Calculated properties

Q: What does HSE06 hybrid DFT give for NbBiK2O6 in Ima2, No. 46?
A: The theoretical energy band gap is 0.91 eV.